| formula | space group | theory | Ta-site bond length averaged over the 8 nearest neighbours [Å] |
|---|---|---|---|
| Ta3W6Mo2 | C2/m | r2SCAN | 2.773 |